wurtzite Al0.75Sc0.25N with O on 6.25% of the anion sites and compensating vacancies on 2.08% of the cation sites (stress-free, one quasi-random Al35Sc12N45O3 cell) was studied in DFT-LDA (remark: not checked against measurements), where its unit-cell dimension a equals 3.203 angstrom and its c-axis length equals 4.947 angstrom. Within DFT (PBEsol), the polar Pca2₁ phase of ZrO2 with 6.25 cat.% Ba and compensating vacancies on 3.12% of O sites ((001) film at 0% biaxial strain, one quasi-random Zr30Ba2O62 cell) (remark: not checked against measurements) is found to have a unit-cell dimension a of 5.299 angstrom, a lattice constant b of 5.049 angstrom and a c-axis length of 5.131 angstrom. LuCd2 (#191) was studied in DFT (PBEsol) (remark: the lattice has imaginary phonons at 295 K in one or more functionals), where its length of lattice vector a equals 4.8436 angstrom and its unit cell dimension c equals 3.2925 angstrom. Within DFT (PBEsol), the perovskite polymorph of SrTiO3 ((110) film at +1% biaxial strain, space group Cc, pseudocubic axes a ≤ b) (remark: not checked against measurements) is found to have a length of lattice vector a of 3.899 angstrom, a lattice parameter b of 3.899 angstrom, a cell length c of 3.932 angstrom, a cell volume per formula unit of 59.76 Å3, a mean bridging-anion bond angle between neighbouring octahedra of 169.8 ° and a largest absolute difference between a cell angle and 90° of 1.0 °.